a-InGaZnO4 obtained at a quenching rate of 270 K ps⁻¹, O atom (bonded to 2 In and 2 Ga; 2.70 Å from the defect) at interstitial H (charge -1; as a hydroxyl; nearest metals Ga at 2.5 Å, Zn at 2.6 Å, Zn at 2.7 Å, In at 2.7 Å and Zn at 2.8 Å) by r2SCAN meta-GGA (remark: such values missed their lab check; a learned potential made the glass; it may ionize in a larger cell; metals trap two of the electrons, and in HSE06 such forms are almost never as stable as charge +1; includes a lasting rearrangement of the glass) -> quadrupole coupling C_Q of ¹⁷O 4.25 MHz, field-gradient asymmetry η 0.18
indium zinc oxide (amorphous, 1 In per 1 Zn), O atom (bonded to 1 In and 3 Zn at 1.95 to 2.20 Å), sample 2, generated by quenching, no defect introduced by r2SCAN meta-GGA (remark: such values missed their lab check; a learned potential made the glass; the sign means little, as η is near 1) -> quadrupole coupling C_Q of ¹⁷O 1.41 MHz, field-gradient asymmetry η 0.99
amorphous 2:1:2 indium-gallium-zinc oxide, O atom (bonded to 2 In and 2 Zn at 1.95 to 2.23 Å), sample 3, generated by quenching, no defect introduced by LAK on r2SCAN geometries (remark: such values missed their lab check; a learned potential made the glass) -> quadrupole coupling C_Q of ¹⁷O 1.88 MHz
amorphous 2:1:1 indium-gallium-zinc oxide, O atom (bonded to 2 In and 1 Ga; 3.24 Å from the defect) at interstitial H (charge -1; as H on metal; nearest metals Ga at 1.6 Å, Zn at 2.4 Å, In at 2.7 Å, In at 3.3 Å and In at 3.3 Å) by LAK on r2SCAN geometries (remark: such values missed their lab check; a learned potential made the glass; usually not the lowest form at this charge) -> quadrupole coupling C_Q of ¹⁷O 4.43 MHz
amorphous 3:2:1 indium-gallium-zinc oxide, O atom (bonded to 4 In at 2.10 to 2.26 Å), sample 2, generated by quenching, no defect introduced by HSE06 on r2SCAN geometries (remark: such values missed their lab check; a learned potential made the glass) -> quadrupole coupling C_Q of ¹⁷O 2.79 MHz
amorphous 5:1:6 indium-gallium-zinc oxide, O atom (bonded to 1 Ga and 3 Zn; 3.99 Å from the defect) at an O vacancy holding one H (charge -1; as H on metal; the missing O was bonded to 1 In, 1 Ga and 2 Zn; nearest metals Zn at 2.0 Å, In at 2.1 Å, Zn at 2.3 Å, Ga at 2.4 Å and Zn at 2.9 Å) by HSE06 on r2SCAN geometries (remark: such values missed their lab check; a learned potential made the glass; it may ionize in a larger cell; metals trap two of the electrons, and in HSE06 such forms are almost never as stable as charge +1) -> quadrupole coupling C_Q of ¹⁷O 4.70 MHz
amorphous In-Ga-Zn oxide (In:Ga:Zn = 1:1:4), O atom (bonded to 2 In and 1 Zn; 3.16 Å from the defect) at interstitial H (charge -1; as H on metal; nearest metals Zn at 1.6 Å, Zn at 1.7 Å, Zn at 2.9 Å, Ga at 3.2 Å and In at 3.5 Å) by r2SCAN meta-GGA (remark: such values missed their lab check; a learned potential made the glass; usually not the lowest form at this charge; includes a lasting rearrangement of the glass) -> quadrupole coupling C_Q of ¹⁷O 4.98 MHz, field-gradient asymmetry η 0.28
amorphous 4:1:1 indium-gallium-zinc oxide, O atom (bonded to 3 In and 1 Ga; 3.62 Å from the defect) at interstitial H (charge +1; as a hydroxyl; nearest metals In at 2.5 Å, In at 2.6 Å, In at 2.8 Å, Ga at 3.1 Å and In at 3.1 Å) by LAK on r2SCAN geometries (remark: such values missed their lab check; a learned potential made the glass) -> quadrupole coupling C_Q of ¹⁷O 2.44 MHz
amorphous 2:1:3 indium-gallium-zinc oxide, O atom (bonded to 3 In and 1 Ga; 3.55 Å from the defect) at an O vacancy holding two H (charge +2; as one H on metal and a hydroxyl; the missing O was bonded to 1 In and 2 Zn; nearest metals Zn at 1.9 Å, In at 2.2 Å, Zn at 2.4 Å, In at 3.1 Å and Zn at 3.6 Å) by r2SCAN meta-GGA (remark: such values missed their lab check; a learned potential made the glass) -> quadrupole coupling C_Q of ¹⁷O -3.34 MHz, field-gradient asymmetry η 0.62
amorphous Ga-Zn oxide (Ga:Zn = 2:1), O atom (bonded to 2 Ga and 2 Zn; 2.91 Å from the defect) at an O vacancy holding two H (charge 0; as two H on metals; the missing O was bonded to 3 Ga; nearest metals Ga at 1.6 Å, Ga at 2.2 Å, Ga at 3.1 Å, Zn at 3.2 Å and Ga at 3.3 Å) by HSE06 on r2SCAN geometries (remark: such values missed their lab check; a learned potential made the glass) -> quadrupole coupling C_Q of ¹⁷O -3.07 MHz
indium gallium oxide (amorphous, 2 In per 1 Ga), O atom (of a hydroxyl; neighbours In at 2.08 Å (which has 6 O), In at 2.18 Å (5 O); H at 0.995 Å; 1.0 Å from the defect) at interstitial H (charge -1; as a hydroxyl; nearest metals In at 2.5 Å, Ga at 2.5 Å, In at 2.6 Å, In at 2.6 Å and In at 2.9 Å) by LAK on r2SCAN geometries (remark: such values missed their lab check; a learned potential made the glass; it may ionize in a larger cell; metals trap two of the electrons, and in HSE06 such forms are almost never as stable as charge +1; includes a lasting rearrangement of the glass) -> quadrupole coupling C_Q of ¹⁷O -4.47 MHz, field-gradient asymmetry η 0.56
amorphous Ga2O3, O atom (bonded to 3 Ga; to 4 Ga without the defect; 3.61 Å from the defect) at interstitial H (charge +1; as a hydroxyl; nearest metals Ga at 2.4 Å, Ga at 2.6 Å, Ga at 2.6 Å, Ga at 3.1 Å and Ga at 3.4 Å) by LAK on r2SCAN geometries (remark: such values missed their lab check; a learned potential made the glass; includes a lasting rearrangement of the glass) -> quadrupole coupling C_Q of ¹⁷O 5.28 MHz